Computed values

1. Ca5ZnO6 [C2/m, #12], Zn_{i}, at the chemical potential limit most favorable to the defect: r2SCAN with HSE06 band edges (remark: further charges may be stable) ΔH_f (E_F = E_VBM + E_g/2) 1.47 eV
2. Ag3HfF7 [Cm, #8], H_{i}, at the chemical potential limit most favorable to the defect: r2SCAN with HSE06 band edges (remark: further charges may be stable) ΔH_f (E_F = E_VBM + E_g/2) 0.75 eV
3. ordered inverse spinel MgGa2O4 [P4_122, #91], Mg_{Ga}, 4b lattice site, (x, y, z) = (0.5, 0.24, 0), growth limit where this defect forms most easily: r2SCAN with HSE06 band edges ΔH_f (E_F = E_VBM + E_g/2) 0.57 eV
4. SrWON2 [P1, #1], Nb_{W}, 1a site at x = 0.64, y = 0.62, z = 0.11, in equilibrium with the competing phases the host would decompose into: r2SCAN with HSE06 band edges ΔH_f (E_F = E_VBM + E_g/2) 0.99 eV
5. Sr3GeO5 [P4/ncc, #130], As_{Ge}, at the chemical potential limit most favorable to the defect: r2SCAN with HSE06 band edges ΔH_f (E_F = E_VBM + E_g/2) 0.14 eV
6. SrTiO3 [P4mm, #99], Ti_{Sr}, at the chemical potential limit most favorable to the defect: r2SCAN with HSE06 band edges (remark: further charges may be stable; By its imaginary polar vibration the perfect crystal would distort at 0 K, and these numbers are for the undistorted form) ΔH_f (E_F = E_VBM + E_g/2) -1.24 eV
7. Sr2ZnO3 [Pnma, #62], vanadium incorporated on the zinc sublattice, at the chemical potential limit most favorable to the defect: r2SCAN with HSE06 band edges ΔH_f (E_F = E_VBM + E_g/2) 0.62 eV
8. LaMg2NbN4 [Pmn2_1, #31], W_{Nb}, at the chemical potential limit most favorable to the defect: r2SCAN with HSE06 band edges (remark: further charges may be stable) ΔH_f (E_F = E_VBM + E_g/2) -0.45 eV
9. BaSr2O3 [P-3m1, #164], Cl_{O}, 1b lattice site, (x, y, z) = (0, 0, 0.5), growth limit where this defect forms most easily: r2SCAN with HSE06 band edges (remark: further charges may be stable) ΔH_f (E_F = E_VBM + E_g/2) -0.26 eV
10. β-MgMoO4 [C2/m, #12], Tb_{Mg}, 4i site at (0.2, 0, 0.36), under the growth conditions most favorable for the defect: r2SCAN with HSE06 band edges (remark: further charges may be stable) ΔH_f (E_F = E_VBM + E_g/2) 0.13 eV
11. Hg2BeTe3 [Cmc21], Gd on Hg's site, in the growth that favours it most: r2SCAN+rVV10 with HSE06 band edges ΔH_f (E_F = E_VBM + E_g/2) 1.44 eV
12. La2NBr2F [Ibam, #72], O_{F}, at the chemical potential limit most favorable to the defect: r2SCAN with HSE06 band edges (remark: further charges may be stable) ΔH_f (E_F = E_VBM + E_g/2) 0.60 eV
13. chalcopyrite CuAlS2 [I-42d, #122], Mn_{Cu}, at the chemical potential limit most favorable to the defect: r2SCAN with HSE06 band edges ΔH_f (E_F = E_VBM + E_g/2) 0.70 eV
14. Au2O(SeO3)2 [Pba2, #32], Gd_{Au}, atomic chemical potentials pinned by the products of host decomposition: r2SCAN+rVV10 with HSE06 band edges (remark: further charges may be stable) ΔH_f (E_F = E_VBM + E_g/2) 1.76 eV
15. kyanite (Al2SiO5), Si_{Al}, 2i site at (0.04, 0.32, 0.3), under the growth conditions most favorable for the defect: r2SCAN with HSE06 band edges ΔH_f (E_F = E_VBM + E_g/2) 0.62 eV
16. Zn4V2O9 [P21], Cl on O's site, site 2a at 0.01 0.18 0.08, in the growth that favours it most: r2SCAN with HSE06 band edges (remark: further charges may be stable) ΔH_f (E_F = E_VBM + E_g/2) 0.65 eV
17. ordered Cd0.2Zn0.8O [I-4m2, #119], Li_{Cd}, at the chemical potential limit most favorable to the defect: r2SCAN with HSE06 band edges ΔH_f (E_F = E_VBM + E_g/2) 0.89 eV
18. ferroelectric orthorhombic HfO2, B_{Hf}, at the chemical potential limit most favorable to the defect: r2SCAN with HSE06 band edges ΔH_f (E_F = E_VBM + E_g/2) 1.25 eV
19. rock-salt BaO [Fm-3m, #225], H_{i}, at the chemical potential limit most favorable to the defect: r2SCAN with HSE06 band edges ΔH_f (E_F = E_VBM + E_g/2) 0.38 eV
20. Al4GeO8 [C2/m, #12], Ga_{Ge}, at the chemical potential limit most favorable to the defect: r2SCAN with HSE06 band edges (remark: further charges may be stable) ΔH_f (E_F = E_VBM + E_g/2) 0.18 eV
21. orthorhombic Ta3N5, S_{N}, 8f site at (0, 0.05, 0.12), in equilibrium with the host's decomposition products: r2SCAN with HSE06 band edges (remark: further charges may be stable) ΔH_f (E_F = E_VBM + E_g/2) 0.65 eV
22. K3Cd2SbO6 [C2/m, #12], Sb_{Cd}, at the chemical potential limit most favorable to the defect: r2SCAN with HSE06 band edges (remark: further charges may be stable) ΔH_f (E_F = E_VBM + E_g/2) -0.04 eV
23. Hf3SiO8 [I-42m], N on O's site, site 8i at 0.2 0.2 0.42, in the growth that favours it most: r2SCAN with HSE06 band edges ΔH_f (E_F = E_VBM + E_g/2) 1.19 eV
24. BaZnO2 [P3121], Cl on O's site, in the growth that favours it most: r2SCAN with HSE06 band edges (remark: further charges may be stable) ΔH_f (E_F = E_VBM + E_g/2) 0.87 eV
25. polar orthorhombic ZrO2, Mn_{i}, at the chemical potential limit most favorable to the defect: r2SCAN with HSE06 band edges ΔH_f (E_F = E_VBM + E_g/2) 2.29 eV
26. K3OI [Pm-3m], interstitial K, in the growth that favours it most: r2SCAN+rVV10 with HSE06 band edges ΔH_f (E_F = E_VBM + E_g/2) 0.86 eV
27. chalcopyrite CdSiP2, V_{Cd}, at the chemical potential limit most favorable to the defect: r2SCAN with HSE06 band edges ΔH_f (E_F = E_VBM + E_g/2) 1.67 eV
28. MgTi2O2(PO4)2 [P21/c], Al on Ti's site, in the growth that favours it most: r2SCAN with HSE06 band edges ΔH_f (E_F = E_VBM + E_g/2) 1.15 eV
29. BaBi2B4O10 [P2_1/c, #14], La_{Ba}, at the chemical potential limit most favorable to the defect: r2SCAN with HSE06 band edges (remark: further charges may be stable) ΔH_f (E_F = E_VBM + E_g/2) 0.40 eV
30. BaWTeO5F2 [P2_1/c, #14], W_{Te}, at the chemical potential limit most favorable to the defect: r2SCAN with HSE06 band edges ΔH_f (E_F = E_VBM + E_g/2) 1.23 eV
31. clinopyroxene MgGeO3 [C2/c], Sb on Ge's site, in the growth that favours it most: r2SCAN with HSE06 band edges ΔH_f (E_F = E_VBM + E_g/2) 1.39 eV
32. ordered Hf0.25Ti0.75O2 [P-1, #2], Ti_{Hf}, at the chemical potential limit most favorable to the defect: r2SCAN with HSE06 band edges ΔH_f (E_F = E_VBM + E_g/2) 0.00 eV